First-principles data

## Zr8As3P (I4mm)
LDA results
remark: doubtful: it includes the strain energy of another functional's geometry
formation energy referenced to the P4/nmm phases of Zr$_2$As and Zr$_2$P: 3.849 meV/atom